With PBE, we obtain for NiAg2Cu4 (space group I4mm) (at 16 GPa) a density of states within about 0.2 eV of the Fermi energy of 0.325 states/eV per atom.

Calculations on AgLi3 (space group Fm-3m) (+1.6% biaxial strain in the (001) plane) with PBEsol yield a density of states within about 0.2 eV of the Fermi energy of 0.371 states/eV per atom, an average v_F of 7.576 10⁵ m/s, an elastic strain energy of 0.365 meV atom⁻¹ and an average of the two in-plane principal stresses (tension taken as positive) of 0.235 GPa.

Calculations on germanium carbide (space group Cm) (-1.2% uniaxial strain along [010]) with PBEsol yield a density of states within about 0.2 eV of the Fermi energy of 0.153 states/eV per atom, an elastic strain energy of 1.974 meV atom⁻¹ and a uniaxial stress (tension positive) of -3.802 GPa.

With r2SCAN+D3(BJ), we obtain for 2H-niobium(IV) selenide (-0.5% biaxial strain in the (0001) plane) a density of states within about 0.2 eV of the Fermi energy of 0.863 states/eV per atom, an elastic strain energy of 0.755 meV atom⁻¹ and an average of the two in-plane principal stresses (tension taken as positive) of -1.018 GPa.

With r2SCAN, we obtain for Ag2BrPPb (space group Cmmm) (on the lattice of K2PbPBr) (remark: doubtful) a density of states within about 0.2 eV of the Fermi energy of 0.412 states/eV per atom.

With rev-vdW-DF2, we obtain for CGe2Si2Sn (space group I-4m2) (remark: doubtful) a density of states within about 0.2 eV of the Fermi energy of 0.314 states/eV per atom.

With LDA, we obtain for SnGeSe4 (space group P-3m1) (+2.4% uniaxial strain along [0001], other dimensions held) a density of states within about 0.2 eV of the Fermi energy of 0.219 states/eV per atom, an elastic strain energy of 1.118 meV atom⁻¹ and a uniaxial stress (tension positive) of 0.619 GPa.

Calculations on COSn6 (space group P312) with r2SCAN yield a density of states within about 0.2 eV of the Fermi energy of 0.426 states/eV per atom.

Calculations on CHfSiSn (space group P3m1) with optB88-vdW yield a density of states within about 0.2 eV of the Fermi energy of 0.375 states/eV per atom.

Calculations on cupric sulfide (space group P4_2/mmc) (-1.5% uniaxial strain along [110]) with PBEsol yield a density of states within about 0.2 eV of the Fermi energy of 0.376 states/eV per atom, an average v_F of 6.489 10⁵ m/s, an elastic strain energy of 0.031 meV atom⁻¹ and a uniaxial stress (tension positive) of -0.043 GPa.

Calculations on face-centered cubic gold with r2SCAN yield a density of states within about 0.2 eV of the Fermi energy of 0.272 states/eV per atom and an average v_F of 14.22 10⁵ m/s.

With PBE, we obtain for N2TiZr (space group P-6m2) a density of states within about 0.2 eV of the Fermi energy of 0.273 states/eV per atom.

With r2SCAN+D3(BJ), we obtain for S2Se2SnV (space group P3m1) (-1.6% biaxial strain in the (0001) plane) a density of states within about 0.2 eV of the Fermi energy of 0.307 states/eV per atom, a spin polarization near the Fermi level of 75.01 %, a maximum atom-resolved spin moment of 1.360 μB, an elastic strain energy of 5.407 meV atom⁻¹ and an average of the two in-plane principal stresses (tension taken as positive) of -2.445 GPa.

Calculations on O3TiY (space group Pm-3m) (on the lattice of YAlO3) with PBEsol yield a density of states within about 0.2 eV of the Fermi energy of 0.314 states/eV per atom.

With PBEsol, we obtain for BiO3Ru (space group R3c) (+1.6% biaxial strain in the (0001) plane) a density of states within about 0.2 eV of the Fermi energy of 0.704 states/eV per atom.

Calculations on PtSe2TaTe2 (space group P3m1) with LDA (VWN) yield a density of states within about 0.2 eV of the Fermi energy of 0.490 states/eV per atom.

Calculations on theta-tantalum(III) nitride with LDA yield a density of states within about 0.2 eV of the Fermi energy of 0.038 states/eV per atom.

Calculations on FeGeMn (space group P6_3/mmc) with LDA yield a density of states within about 0.2 eV of the Fermi energy of 0.810 states/eV per atom, a spin polarization near the Fermi level of 3.80 % and a maximum atom-resolved spin moment of 2.590 μB.

Calculations on Al2CoIr (space group Fm-3m) with PBE yield a density of states within about 0.2 eV of the Fermi energy of 0.405 states/eV per atom and an average v_F of 3.514 10⁵ m/s.

With PBE, we obtain for CdSe2Sn2Te (space group Imm2) (remark: doubtful) a density of states within about 0.2 eV of the Fermi energy of 0.080 states/eV per atom.

Calculations on Fe2LaO6Sr (space group P4/mmm) (+1% uniaxial strain along [001]) with PBEsol yield a density of states within about 0.2 eV of the Fermi energy of 0.306 states/eV per atom, a spin polarization near the Fermi level of -46.76 %, a maximum atom-resolved spin moment of 2.682 μB, an elastic strain energy of 0.763 meV atom⁻¹ and a uniaxial stress (tension positive) of 2.434 GPa.

With rVV10, we obtain for tungsten monophosphide (space group P-6m2) (+2% uniaxial strain along [11-20]) a density of states within about 0.2 eV of the Fermi energy of 0.438 states/eV per atom, an average v_F of 6.088 10⁵ m/s, an elastic strain energy of 4.761 meV atom⁻¹ and a uniaxial stress (tension positive) of 5.077 GPa.

Calculations on SSnTe (space group R3m) with LDA yield a density of states within about 0.2 eV of the Fermi energy of 0.635 states/eV per atom and an average v_F of 6.374 10⁵ m/s.

Calculations on Nb3Ta (space group Fm-3m) with r2SCAN yield a density of states within about 0.2 eV of the Fermi energy of 1.417 states/eV per atom and an average v_F of 5.457 10⁵ m/s.

Calculations on CdZn9 (space group Amm2) (+1.5% biaxial strain in the (001) plane) with r2SCAN (remark: doubtful: the k-mesh, or the interpolation on it, may be too coarse) yield a density of states within about 0.2 eV of the Fermi energy of 0.234 states/eV per atom.

Calculations on Ta5W3 (space group P2/m) (+4.5% shear strain between [001] and [010]) with r2SCAN yield a density of states within about 0.2 eV of the Fermi energy of 0.737 states/eV per atom, an elastic strain energy of 9.177 meV atom⁻¹ and a σ_shear of 3.646 GPa.

With r2SCAN, we obtain for InZn (space group Pm-3m) a density of states within about 0.2 eV of the Fermi energy of 0.385 states/eV per atom, an average v_F of 16.53 10⁵ m/s, an elastic tensor component C11 of 44.69 GPa, an elastic tensor component C12 of 56.03 GPa and an elastic tensor component C44 of -1.36 GPa.

Calculations on GaNaSSe (space group R3m) with PBE+D3(BJ) yield a density of states within about 0.2 eV of the Fermi energy of 1.067 states/eV per atom and an average v_F of 2.523 10⁵ m/s.

With optB88-vdW, we obtain for PtPdGe2 (space group Pmn21) (at 5 GPa) a density of states within about 0.2 eV of the Fermi energy of 0.264 states/eV per atom.

With PBE, we obtain for LaPt2Si2 (space group P4/nmm) (+1.2% shear strain between [001] and [110]) a density of states within about 0.2 eV of the Fermi energy of 0.524 states/eV per atom, an elastic strain energy of 0.492 meV atom⁻¹ and a σ_shear of 0.846 GPa.

With rSCAN, we obtain for epsilon-Ag3Sn (space group Pmmn) a density of states within about 0.2 eV of the Fermi energy of 0.264 states/eV per atom.

With vdW-DF-cx, we obtain for InGaNSb (space group Cm) (remark: doubtful) a density of states within about 0.2 eV of the Fermi energy of 0.238 states/eV per atom.